First-principles data

- cubic NbPtCu₄ (space group F4̄3m), +3.6% isotropic strain within the (001) plane: DFT-r2SCAN (remark: doubtful) E_strain 31.50 meV/atom
- triclinic Cu₃AgPb₂Te₆ (space group P1), uniaxial [001] strain of +3%, laterally clamped: DFT-HSE06 calculated energy band gap 0.00 eV
- rhombohedral MgZn₅Se₆ (space group R3): DFT-r2SCAN average volume per atom 23.3 Å^3/atom
- orthorhombic V₃SeS (space group Cmcm): DFT (LDA) (remark: doubtful) density of states within about 0.2 eV of the Fermi energy 0.660 states/eV per atom
- Sb3S4 (space group C2/m): vdW-DF-cx average volume per atom 23.6 Å^3/atom
- hexagonal Ba₂TlPCl₂ (space group P6̄m2): GW (G0W0 from LDA) calculated Eg (direct) 1.429 eV
- HfTi4S10 (space group P-3m1), +1.5% biaxial strain in the (0001) plane: HSE06+D3(BJ) calculated Eg (direct) 1.163 eV
- orthorhombic La₂Pt₂SiGe₃ (space group Amm2), -1.5% [001] uniaxial strain: OFR2 calculated energy band gap 0.00 eV
- NaLiZnS2 (space group Cm), on the lattice of NaLiMnS2: PET-OMat-S (machine-learned potential) bulk modulus B0 33 GPa
- BaSr2CdTe4 (space group P2/m): DFT-r2SCAN directionally averaged hole effective mass (harmonic mean) 0.356 m0, modulus of rigidity (Hill average) 11.57 GPa, VRH Young's modulus 31.16 GPa, isotropic Poisson ratio (VRH) 0.346, longitudinal sound velocity vl (polycrystalline) 3.075 km/s
- antiperovskite Co₃CuN: DFT (LDA) (remark: doubtful) bulk modulus B0 250 GPa
- tetragonal PdSn₅Sb₄ (space group I4/mmm): PET-OMat-S (machine-learned potential) (remark: without LO-TO splitting) maximum zone-center phonon frequency (no LO-TO splitting) 181 cm^-1
- NaSrHgBi (space group F-43m), -4.5% biaxial strain in the (001) plane, other dimensions held: GLLB-SC (remark: doubtful) directionally averaged hole effective mass (harmonic mean) 0.244 m0
- orthorhombic YTiNO₂ (space group I2₁2₁2₁): DFT-PBEsol CBM effective mass 0.75 m0
- Ge5TeSe4 (space group C2/m), at 3 GPa: DFT-HSE06 calculated Eg (direct) 0.201 eV
- monoclinic V₃Co₇ (space group C2/m), +1% isotropic strain within the (100) plane: DFT-r2SCAN average volume per atom 10.9 Å^3/atom